DFT results

Cs2ZnP2Se6 [P-1] | TM | calculated widest gap near the Fermi level 2.097 eV | calculated gap between filled and empty levels 2.097 eV
Pt4In [#74], (001) surface plane, 20.8 Å thick layer | SOGGA | work function 4.71 eV
MnCo5 [P4/mmm] | PBEsol (remark: doubtful) | bulk modulus 239 GPa
TiCu2 [#63], (100) surface plane, 7.9 Å thick layer | r2SCAN | surface energy 2.29 J/m2
VWMoMn [#216], Vac_Mo⁰ defect, 32-atom supercell | r2SCAN (remark: doubtful: the moment doesn't fit the electron count, so bands are partly filled on this k-mesh) | net spin moment of the cell 1.057 μB | largest spin moment on one atom 1.935 μB
FeMoO4Cl [P4/nmm], sheet, 2 layers | HSE06 (remark: not the ground state) | calculated band gap 2.85 eV
Sn3GeS4Se4, atomically thin sheet | vdW-DF-C09 | ionization energy 6.15 eV
ordered Sn0.375Ge0.625 [#115], V_Ge⁰ defect (next to 4 Ge), 32-atom supercell | r2SCAN | mean outward shift of the defect site's first shell of neighbours -0.295 Å | largest shift of a host atom 0.336 Å
Hg10SSeTe8 [#1], Sb_Te defect (site 7 of 8), 1/16 substitution | PBEsol | substitution energy 0.77 eV
Ta8Pd, (100) film, about 10 Å thick | HSE06 | work function 3.77 eV
Mn2Cl2BrI [#8], V_Cl⁰ defect (site 1 of 2), 24-atom supercell | DD-RSH-CAM | net spin moment of the cell 1 μB | largest spin moment on one atom 4.722 μB
Pt4Ag [#166], (10-11) surface plane, 7.2 Å thick layer | vdW-DF-C09 (remark: doubtful: it includes the strain energy of another functional's geometry) | surface energy 2.36 J/m2